Simulation summary

polar orthorhombic (Pca21) HfO2 with Gd on 6.25% of the cation sites and Ta on 6.25% of the cation sites, stress-free, one quasi-random Hf28Gd2Ta2O64 cell, uniform polarization reversal through the tetragonal structure | r²SCAN (remark: not checked against measurements) | switching barrier Eb 65.0 meV per formula unit | energy of the switched state relative to the initial state, with the dopant sites unchanged -4.1 meV per formula unit | spontaneous polarisation along c, taken as half the switched charge 51.3 μC cm⁻²
atomic H adsorbed on Si-terminated tetragonal MoSi2(112) precovered with 16.9 Si per nm², 1.24 nm² cell | RPBE//rev-vdW-DF2 (remark: the same calculation in rev-vdW-DF2 missed its lab check on clean surfaces; the surface itself rearranges; the layer rearranges into a lower form than its reference; the layer has a lower arrangement that the search missed) | E_f [reference species: H₂(g)] -0.60 eV | change in E_ads with respect to the pristine surface (positive = less strongly bound) -0.12 eV
substrate-free film of 5 cation layers cut parallel to (10-10) from a wurtzite-type GaN crystal (P63mc), unpassivated | one-shot HSE06 on r2SCAN+rVV10 orbitals and geometries (remark: not checked against measurements) | surface energy (mean of both faces) 1.79 J/m² | relative energy (bulk P63mc wurtzite taken as zero) 369.6 meV per cation
rhombohedral LaAlO₃, vacancy–H complex (V_La–Hᵢ), ground-state configuration in each charge state | r²SCAN (remark: rough, as the host's stress is far from linear; not checked against measurements) | trace of the relaxation volume tensor for q = -2, EF at the VBM 0.5 Å^3 | relaxation volume of the defect with charge -2, electron chemical potential at the CBM 2.4 Å^3 | change in formation energy per unit tensile biaxial strain in the (001) plane for charge state -2 with the Fermi level at the valence band maximum 60 meV/% | dE_f/dε for uniaxial stress ∥ [100] (ε > 0 in tension, q = -2, EF = E_VBM, min. over orientations) -51 meV/% | max. dE_f/dε over orientations (uniaxial stress ∥ [100], tensile ε > 0, q = -2, EF = E_VBM) 46 meV/%